Calculated properties

DD-PBE0 on HSE06 geometries gives Al on Zr's site in monoclinic ZrO2 (P21/c) (charge 0, spin 1/2, about C1 symmetry, nucleus: Zr with 7 O at 2.04 to 2.30 Å, 4.77 Å from the atom with the most spin) (remark: a lower, rearranged state exists; the isotropic part lacks core polarization) a b(⁹¹Zr) (axial hf coupling, A∥ = a + 2b) of -0.53 MHz.